* Cs2NaAuCl6 (cesium sodium gold chloride) in I4/mmm, no. 139, +2.4% (110) biaxial strain: PBE+D3(BJ) average volume per atom 32.0 Å^3/atom
* Sr2WO5 in Pnma, +3% biaxial strain in the (001) plane: MACE-MPA-0 (machine-learned potential) strain-induced change in total energy 11.55 meV per atom, mean in-plane stress (negative in compression) 2.979 GPa
* BaSrPd4Sb4 (barium strontium palladium antimonide) in C2/m, no. 12, with the lattice vectors of BaSrPd4As4: r2SCAN meta-GGA mean density of states in a window of roughly ±0.2 eV centred on E_F 0.364 states/eV per atom
* HAlO2 in Pmn21, at 5 GPa: GW (G₀W₀@PBE) calculated minimum vertical band gap 8.746 eV